DFT results

H as an interstitial at the interface of WSi2(110) on Si(111) (1.95×10¹⁴ per cm²) was studied in r²SCAN (remark: another sort of site lies lower; a nearly equal site gives another shift; a lone dopant may differ; an idealized interface; this method failed its lab check), where its electron barrier equals 0.14 eV and its hole barrier equals 0.64 eV.

Within r2SCAN+rVV10 with HSE06 band edges, AgGaS₂(101) (I-42d) on top of LaYO₃(100) (Pnma) is found to have a valence offset (film less substrate) of 1.80 eV and a conduction offset (film less substrate) of -2.29 eV.

Within r2SCAN+rVV10, PdGa(100) (P2₁3)/TaN(11-20) (P-6m2) is found to have a work of separation of 3.09 J/m², a shortest distance across of 2.11 Å and a contact potential of -0.14 eV.

PdCoO₂(01-12) (R-3m)/InGaAs₂(100) (P-4m2) [zincblende (110)] was studied in r2SCAN+rVV10, where its shortest distance across equals 2.42 Å and its interface dipole equals 0.49 eV.

YCuS₂(100) (Pnma) on top of CuPN₂(110) (I-42d) was studied in r2SCAN+rVV10 with HSE06 band edges, where its valence offset (film less substrate) equals 0.53 eV and its conduction offset (film less substrate) equals -0.11 eV.

Within r2SCAN+rVV10 with HSE06 band edges, the HfN(100) (Fm-3m)/BaSrTi₂O₆(100) (I4mm) [perovskite (110)] interface (remark: this method failed a lab check: a barrier's change between two metals on one substrate) is found to have an electron barrier of 0.01 eV and a hole barrier of 3.29 eV.

Within r2SCAN with HSE06 band edges, RhTl on amorphous HfSiO4 (remark: a learned potential made the glass; doubtful) is found to have a hole barrier of 4.671 eV.

Ti(0001) on a BaF₂(110) (fluorite type) substrate was studied in r2SCAN+rVV10 (remark: this method failed a lab check: a work of adhesion's change between two substrates), where its work of separation equals 0.88 J/m², its work of adhesion (at most twice the metal's surface energy) equals 0.88 J/m² and its contact angle equals 129 degrees.

Sm₂O₂S(0001) (P-3m1)/Ga₂Te₅(100) (I4/m) was studied in r2SCAN+rVV10, where its work of separation equals 0.32 J/m², its shortest distance across equals 3.23 Å and its interface dipole equals 0.11 eV.

Ti₃Rh₅ on Si(110) was studied in r²SCAN, where its interface energy equals -0.55 J/m².

Co3Ti on amorphous SiO2 was studied in r²SCAN (remark: a learned potential made the glass), where its effective work function equals 4.097 eV and its work function of the parted electrode equals 3.858 eV.

PtSr/amorphous HfO₂ was studied in r2SCAN with HSE06 band edges (remark: a learned potential made the glass; doubtful), where its hole barrier equals 4.43 eV.

Mg(10-11) (P6₃/mmc)/Tb₂O₂Te(102) (I4/mmm) was studied in r2SCAN+rVV10, where its shortest distance across equals 1.99 Å and its interface dipole equals 1.54 eV.

CdS(111)B (F-43m) on top of AlAs(111)A (F-43m), coincidence cell 3 was studied in HSE06 (remark: not checked against measurements), where its valence offset (film less substrate) equals -0.83 eV and its conduction offset (film less substrate) equals -0.71 eV.

Rh(001) on a CuAlO₂(01−12) (delafossite type) substrate was studied in r2SCAN+rVV10 with HSE06 band edges, where its electron barrier equals 2.09 eV.

R-3m LiPb(01-12) on Ia-3 Dy2O3(110) was studied in r2SCAN+rVV10, where its shortest distance across equals 1.82 Å and its interface dipole equals 1.56 eV.

Within r2SCAN+rVV10, Pt₃Sn(111) on a ZrSiO₄(101) (zircon type) substrate is found to have a spacing of 2.24 Å.

Within r2SCAN+rVV10, Si(100) (Fd-3m)/CuAlTe₂(001) (I-42d) is found to have a shortest distance across of 2.32 Å.

V₂Ga₅ on Ge(110) was studied in r2SCAN with HSE06 band edges (remark: this method failed its lab check), where its electron barrier equals 0.53 eV and its hole barrier equals 0.12 eV.

Within r2SCAN+rVV10 with HSE06 band edges, R-3c FeBO3(10-14) on P312 SrGeTeO6(11-22) is found to have a valence offset (film less substrate) of 0.58 eV and a conduction offset (film less substrate) of -0.94 eV.

Er on CdZnTe₂(110) was studied in r²SCAN, where its interface energy equals -2.10 J/m².

Within r2SCAN+rVV10, WS₂(0001) (P6₃/mmc)/PrOI(001) (P4/nmm) is found to have a work of separation of 0.24 J/m², a shortest distance across of 3.63 Å and an interface dipole of 0.08 eV.

largely disordered Pb/amorphous ZrO₂ was studied in r2SCAN with HSE06 band edges (remark: a learned potential made the glass; doubtful), where its hole barrier equals 3.89 eV.

P4/mmm CoPt(100) on Fm-3m ZrO2(110) was studied in r2SCAN+rVV10 (remark: this method failed a lab check: work of separation), where its work of separation equals 2.26 J/m².

Within r2SCAN+rVV10, Pd(111) on a WO₃(001) (monoclinic tungsten trioxide type) substrate (remark: this method failed a lab check: a work of adhesion's change between two substrates) is found to have a work of separation of 0.74 J/m², a work of adhesion (at most twice the metal's surface energy) of 0.74 J/m² and a contact angle of 127 degrees.

the LaCd(110) (Pm-3m)/InGaSb₂(100) (P-4m2) [zincblende (110)] interface was studied in r2SCAN+rVV10 with HSE06 band edges (remark: this method failed a lab check: a barrier's change between two metals on one substrate), where its electron barrier equals -0.18 eV and its hole barrier equals 0.30 eV.

Within r2SCAN with HSE06 band edges, NiB on ZnO(10-10) (remark: this method failed its lab check) is found to have an electron barrier of -0.10 eV and a hole barrier of 2.60 eV.

Re(0001) on MgTiO3(10−14) (ilmenite structure) was studied in r2SCAN+rVV10 with HSE06 band edges, where its electron barrier equals 1.11 eV.

Ir(001) on an YVO₄(100) (zircon type) substrate was studied in r2SCAN+rVV10 with HSE06 band edges, where its electron barrier equals 0.81 eV.

the Ge/Al₀.₀₆₂₅Ga₀.₉₃₇₅As interface, coherently strained to (110)-oriented Zn₀.₆₂₅Mg₀.₃₇₅Se was studied in HSE06 + spin-orbit coupling, where its hole barrier from the first layer into the second equals 0.630 eV, its calculated first layer's gap equals 0.361 eV and its calculated second layer's gap equals 1.040 eV.

Within r2SCAN+rVV10, V(110) on an Al-terminated Ti₂AlC(0001) (211 MAX type) substrate is found to have a work of separation of 3.90 J/m², a work of adhesion (at most twice the metal's surface energy) of 3.90 J/m², a contact angle of 70 degrees and a spacing of 2.11 Å.

Ca₅Au₂ on InAs(001) was studied in r²SCAN, where its interface energy equals -1.85 J/m².